Task: estimate the rev-vdW-DF2//r2SCAN+rVV10 result for BCl3 on the bare p(2×2)-reconstructed Si(100) surface with buckled dimers (intact molecule, surface coverage 0.85 nm^-2) (remark: the same calculation in r2SCAN+rVV10 missed its lab check; at best metastable, as a reacted form is lower in r2SCAN+rVV10).
Answer: Ead (negative values indicate attraction to the surface) -1.09 eV

Task: estimate the r2SCAN result for an O atom (bonded to 1 In and 3 Zn; 3.01 Å from the defect) at an O vacancy holding one H (charge +1; as H on metal; the missing O was bonded to 3 In; nearest metals In at 2.0 Å, In at 2.3 Å, In at 2.5 Å, Zn at 3.6 Å and In at 3.7 Å) in amorphous oxide with a metal composition of In:Ga:Zn = 3:1:2 (remark: not checked against measurements; a learned potential made the glass; without the cell's charged background, about 0.2 eV higher per unit of positive charge; with the core hole its sign may differ).
Answer: initial-state ΔBE(O 1s) vs. the O mean in the defect-free film 0.15 eV and defect-induced initial-state shift in the O 1s binding energy of the same atom -0.20 eV

Task: estimate the scalar-relativistic PBE0 result for a single gas-phase pair of neutral F and Cd atoms (zero of energy at infinitely separated atoms, lowest electronic state obtained) (remark: not checked against measurements).
Answer: interatomic potential energy U(r) at r = 0.5 Å 864.6 eV, interatomic potential energy U(r) at r = 0.6 Å 479.1 eV, interatomic potential energy U(r) at r = 0.7 Å 279.5 eV, interatomic potential energy U(r) at r = 0.8 Å 169.7 eV, interatomic potential energy U(r) at r = 0.9 Å 105.7 eV and interatomic potential energy U(r) at r = 1 Å 66.67 eV

Q: What does a collision-limit estimate on ωB97M-V//PBE0-D3(BJ) give for the gas-phase reaction SeClI → SeCl + I (remark: not checked against measurements; spin-orbit coupling is treated only roughly)?
A: The log₁₀ of the upper-bound high-pressure-limit rate coefficient in s⁻¹ at 200 °C is -0.3, the log₁₀ of the upper-bound high-pressure-limit rate coefficient in s⁻¹ at 300 °C is 2.4 and the log₁₀ of the upper-bound high-pressure-limit rate coefficient in s⁻¹ at 400 °C is 4.3.

Q: What does B3LYP-D4/C-PCM with 12 explicit outer waters give for aqueous [As(C4H4O6)(OH)] (trigonal pyramidal, singlet, ligand bound by 1 alcohol O and 1 carboxyl O, protonated at alcohol O and carboxyl O; ligand, in any protonation state: L-tartrate)?
A: The mean bond length from As to the ligand's alcohol O is 1.825 Å, the As–O(ligand carboxyl) bond distance (mean) is 1.919 Å, the mean As–OH bond distance is 1.785 Å, the number of solute–outer water hydrogen bonds with the solute as donor is 2 and the total number of HBs accepted from the outer solvating waters is 4.

Q: What does rev-vdW-DF2 give for Sn(NMe2)4 adsorbed on bare Cu(111) (coverage 0.67 per nm², intact) (remark: the same calculation in r2SCAN+rVV10 missed its lab check; partly dissociated, with a bond stretched by over 18%; at best metastable, as a reacted form is lower in r2SCAN+rVV10)?
A: The Ead (negative values indicate attraction to the surface) is -1.99 eV.

Task: estimate the r2SCAN+rVV10 result for MoO2Cl2 adsorbed on a full inhibitor layer of aniline (bound by aniline → C6H6N* + ½ H2; 1.9 per nm²), less one molecule per cell, on bare (0001) face of ruthenium (1.57 nm² surface unit cell) (remark: not checked against measurements).
Answer: non-dissociative adsorption energy (negative if bound) -3.11 eV

Q: What does HSE06 give for a Ge dangling bond with mixed back-bonding (two Si, one Ge) near SiO2-covered relaxed Si0.75Ge0.25(001) (at a depth of 1.4 Å in the Si0.75Ge0.25 from interface 1) (remark: one site in one model; shallow levels aren't counted)?
A: The lowest-energy charge state with the Fermi level at the Si0.75Ge0.25 valence band edge is 1 e and the stable defect charge state at EF = EC of Si0.75Ge0.25 is -1 e.

Q: What does HSE06 ΔSCF on r2SCAN geometries give for an O atom (of a hydroxyl; neighbours Ga at 1.88 Å (which has 4 O), Zn at 2.17 Å (4 O); H at 0.972 Å; 0.97 Å from the defect) at interstitial H (charge +1; as a hydroxyl; nearest metals Ga at 2.4 Å, Zn at 2.7 Å, Zn at 2.9 Å, Zn at 2.9 Å and Ga at 3.1 Å) in InGaZnO4 in a low-density amorphous state at 5.24 g/cm³ (remark: a learned potential made the glass; without the cell's charged background, about 0.2 eV higher per unit of positive charge)?
A: The O 1s core-level shift (CLS) from the mean O binding energy in the pristine film is 1.80 eV.

Q: What does r2SCAN+rVV10//rev-vdW-DF2 give for the elementary step hfac* + NH3* → H(hfac)* + NH2* over Rh(111) (Hhfac: hexafluoroacetylacetone (enol), hfac: hexafluoroacetylacetonate) (remark: not checked against measurements; the slab's lower magnetic state isn't used)?
A: The reaction energy E_rxn, non-interacting separate adsorbates is 0.19 eV.

Q: What does r2SCAN+rVV10 give for tetrakis(dimethylamido)molybdenum adsorbed on amorphous Si3N4 with 4.3 NH2 and 4.3 NH per nm² (1.16 nm² cell) (remark: one patch of a glass that a learned potential made; the reference surface relaxed to a lower form; the slab has a lower form)?
A: The change in the cell's dipole moment on adsorption (positive if its positive end points outward) is 0.03 e Å, the zero-point vibrational energy correction to E_ads is 0.03 eV and the ΔS_ads (harmonic, 250 °C, 1 bar) is -204 J/(mol K).

Task: estimate the transition-state theory on r2SCAN+rVV10 result for one Kr atom in SiCO glass without hydrogen (carbon content 9 at.%, represented by Si42C10O64) (remark: not checked against measurements; the glass is a bond-switching model; uncertain by an order of magnitude or more; a real film may be far more permeable).
Answer: log₁₀[P/(mol m⁻¹ s⁻¹ Pa⁻¹)] for the dilute gas at 200 °C, 5-cell median -29.0, log₁₀[P/(mol m⁻¹ s⁻¹ Pa⁻¹)] for the dilute gas at 400 °C, 5-cell median -24.6 and log₁₀[P/(mol m⁻¹ s⁻¹ Pa⁻¹)] for the dilute gas at 900 °C, 5-cell median -20.2